Calculated properties

rhombohedral LiZnCl₃ (R3̄, no. 148) | HSE06 | enthalpy of formation: -1.51 eV/atom
Gd7Cu16TaO32 (P1) | r2SCAN+U | enthalpy of formation: -1.84 eV/atom